compound  space group  experiment  functional  result
Ta4AlC3  P63/mmc  -  r2SCAN0  elastic stiffness c33 491 GPa; elastic stiffness c44 146 GPa; elastic stiffness c66 183 GPa
Cr2(SO4)3  R-3, #148  -  r2SCANh  theoretical band gap Eg 4.32 eV
fluorite-type BaF2  -  static permittivity = 7.32 (fluorite, 298 K)  RPBE  static εr 10.8
anglesite (PbSO4)  Pnma  -  PBEsol  mean atomic volume 13.2 Å3/atom